Within r2SCAN-D4//ωB97X-D3(BJ), gaseous SeMePh (name: methyl(phenyl)selenium) (remark: not checked against measurements; the ion is at best metastable) is found to have an adiabatic electron affinity (the anion is in loosely held pieces) of -0.01 eV and an anion vertical detachment energy (the anion is in loosely held pieces) of 2.32 eV.
Within r2SCAN-D4//ωB97X-D3(BJ), gaseous ZrO (name: zirconium monoxide) (remark: a ground state's spin is unsure) is found to have an adiabatic electron affinity of 1.08 eV.
gaseous Co(CO)(NO)(NCMe) (name: (acetonitrile)(carbonyl)(nitrosyl)cobalt) was studied in r2SCAN-D4//ωB97X-D3(BJ) (remark: not checked against measurements; the double hybrid and the other functionals disagree; the ion may have a lower form), where its adiabatic electron affinity (the anion is rearranged) equals 1.24 eV.
Within PBE0-D3(BJ)//ωB97X-D3(BJ), gaseous Ge(OH)(iPr-amd) (name: (N,N'-diisopropylacetamidinato)(hydroxo)germanium) (remark: not checked against measurements; the ion is at best metastable; a dipole-bound anion wouldn't show in this basis) is found to have an adiabatic electron affinity (the anion is rearranged) of 0.01 eV.